Computed values

α-cristobalite SiO2(101) with 4.9 single silanols per nm², band of the rock of CH3 bonded to Si (mixed with the antisymmetric Si-C stretch of CH3 bonded to Si; the 2nd highest in wavenumber of 3 such; 2 modes per cell) at the reacting site before the step O-SiMe3* + Al2Me6 → O-Al2Me5* + SiMe4 (earlier: SiMe3(NMe2) binds at O-H and loses NMe2 as HNMe2), 1.6 nm² cell / DFT (PBEsol) (remark: such values missed their lab check in r2SCAN+rVV10) / harmonic wavenumber (intensity-weighted mean): 741 cm-1
the aqueous equilibrium [Sr(C2H3O2)(H2O)8]⁺ ⇌ [Sr(C2H3O2)(OH)(H2O)6] + H2O + H⁺, ligand, in any protonation state: acetate / PBE0-D3(BJ)/SMD//B3LYP-D4 with no outer waters and a literature proton hydration energy (remark: the same calculation in ωB97M-V/SMD missed its lab check; the method's mean absolute error on like measurements is 4.1 log units) / pKa at 25 °C: 16.6
an extra K atom in amorphous Ru46W28N26, relaxed from the largest voids, mean over sites / DFT (r2SCAN) (remark: this method missed its lab check; a learned potential made the glass; single hops understate the barrier to diffusion) / barrier of the easiest single hop: 3.32 eV / solution energy at the easiest hop's saddle (against bulk K): 4.52 eV
the reaction Ru(CH2CHCH2)2(cod)* → Ru(CH2CHCH2)(CH2CHCH)(cod)* + H* on Ru(0001) precovered with 7.5 O per nm², 1.59 nm² cell, cod: 1,5-cyclooctadiene / rev-vdW-DF2 (remark: this method missed its lab check on clean surfaces' barriers) / activation barrier from the adsorbed reactant: 0.67 eV / energy of the transition state less that on the clean surface, both relative to the gas: 0.44 eV
polar orthorhombic (Pca21) Hf0.5Zr0.5O2 with Ce on 12.5% of the cation sites, (001) film at 0% biaxial strain, one quasi-random Hf14Zr14Ce4O64 cell, uniform polarization reversal with the polar and spacer layers swapping roles / r²SCAN+rVV10 (remark: this method missed its lab check; real films switch at far lower fields) / intrinsic coercive field from the path's steepest slope (forward): 10.4 MV/cm / intrinsic coercive field from the path's steepest slope (backward): 9.0 MV/cm
amorphous oxide of In and Zn in the atomic ratio 5:1, O atom (bonded to 3 In and 1 Zn; 3.65 Å from the defect) at an O vacancy (charge +2; the missing O was bonded to 3 In and 1 Zn; nearest metals Zn at 2.1 Å, In at 2.4 Å, In at 2.5 Å, In at 2.6 Å and In at 3.1 Å) / LAK on r²SCAN geometries (remark: such values missed their lab check; a learned potential made the glass; the sign means little, as η is near 1) / quadrupole coupling C_Q of ¹⁷O: 3.47 MHz
individual manganese atom adsorbed on the (110) surface of copper under an equibiaxial compressive strain of 3% / RPBE (remark: the same calculation in r2SCAN+rVV10 missed its lab check on metal adatoms) / adsorption energy from the free atom (negative if bound): -2.454 eV
O-covered Ir(111) (0.25 ML, fcc sites, 2×2), Cl atom (bonded to Al, and to Ir of the surface) of intact adsorbed AlMeCl2, adsorbate coverage of 0.98 per nm² / RPBE ΔSCF on r²SCAN+rVV10 geometries (remark: its lab check passed, but had no case like this; at best metastable, as a reacted form is lower) / core-level Cl 2p3/2 binding energy (from the Fermi level, calibrated to one measured line): 198.46 eV
vacancy-containing BaZrO₃ perovskite (1 Zr-site and 2 O-site vacancies in 8 formula units), cell relaxed to zero stress, most favorable configuration found, in space group Pm, pseudocubic coordinate system with a ≤ b ≤ c / r²SCAN+rVV10 (remark: not checked against measurements; the cell is polar, so this may be a frozen ferroelectric's response; includes local shifts around the defects) / ionic polarization from formal charges: 10.0 μC/cm²
reaction Mo(PF3)* → Mo* + PF3* on Si-terminated hexagonal MoSi2(10-11) / harmonic transition-state theory on r²SCAN+rVV10//rev-vdW-DF2 (remark: the same calculation in rev-vdW-DF2 missed its lab check on barriers; only an estimate, as no saddle converged) / log10 of the forward rate constant in s⁻¹ (200 °C): -0.4 / log10 of the forward rate constant in s⁻¹ (300 °C): 2.1 / log10 of the forward rate constant in s⁻¹ (400 °C): 3.8 / log10 of the backward rate constant in s⁻¹ (300 °C, per site at unit coverages): 5.4
hafnia, recoiling Hf atom, baddeleyite, monoclinic angle β = 99°, a < b < c, 7 O nearest neighbours, 192-atom box at 0 K, PKA kicked along [-1 -0.09 0.02], 47° off the direction to a bonded neighbour, path passing 0.8 Å from the O atom 3.5 Å in front, single trajectory with a 51.4 eV PKA / r²SCAN molecular dynamics / number of vacant Hf sites left: 1 / number of vacant O sites left: 0.00 / number of atoms left out of place (interstitial, shifted or on another element's site): 3 / number of atoms that took a like atom's site: 0.00 / final distance of the struck atom from its site: 4.4 Å
freestanding (001)-oriented Hf₀.₅Zr₀.₅O₂ thin film 6 cation layers thick, cut from the ferroelectric orthorhombic Pca2_1 phase, polarization along c, alternating Hf and Zr planes, 1×2 surface cell, 2 × (OH⁻ on +P, H⁺ on −P), 1 Ca on Hf sites and 1 O vacancy per 53 Å² cell, dopants in the surface cation layer on the −P side / r²SCAN on r²SCAN+rVV10 geometries (remark: not checked against measurements; sensitive to the arrangement of H) / change on doping in the vacuum-level step (polarization's positive face minus polarization's negative face): -0.82 eV
outward diffusion of B at the Al/Co-terminated CoAl(110) surface, 1.5 B atoms/nm², from its most stable site up to 2.15 Å deep to that on the surface / rev-vdW-DF2 (remark: not checked against measurements; run without spin, though it may be magnetic; a host atom moved far off its site) / overall barrier (without zero-point energy): 1.06 eV / zero-point correction to the barrier: 0 eV / rate prefactor (300 °C): 4.8e+12 s⁻¹
the reaction SiCl3OH* → SiCl3* + OH* on Si-terminated tetragonal WSi2(112) precovered with 12.9 O per nm², 1.24 nm² cell / harmonic transition-state theory on RPBE//rev-vdW-DF2 (remark: the surface itself rearranges; may include a further rebuilding of the surface; only an estimate, as no saddle converged) / log10 of the reaction probability per collision from the gas (300 °C, if the layer doesn't block it): -20.8
alpha-germanium, defect pair of bismuth at a substitutional site and carbon at a substitutional site, minimum-energy configuration at every charge state / hybrid DFT (HSE06) / relaxation volume (charge +1, Fermi level at the valence band top): -9.9 Å³ / relaxation volume (charge +1, Fermi level at the conduction band bottom): -1.8 Å³ / slope of the formation energy with tensile biaxial strain in the (001) plane (charge +1, Fermi level at the valence band top): 58 meV/% / slope of the formation energy with tensile strain under uniaxial stress along [110] (charge +1, Fermi level at the valence band top, minimum over orientations): 21 meV/% / slope of the formation energy with tensile strain under uniaxial stress along [110] (charge +1, Fermi level at the valence band top, maximum over orientations): 36 meV/%
F on O's site in amorphous In-Ga oxide (In:Ga = 1:5), at an O site originally bonded to Ga at 1.85 Å, Ga at 1.86 Å, In at 2.18 Å / DD-PBE0 (remark: a learned potential made the glass; not checked against measurements; one site in one model) / Fermi level, counted upwards from the conduction band minimum, at which the ion takes two electrons and parts into a neutral O vacancy and a distant ion (charge +1): -0.23 eV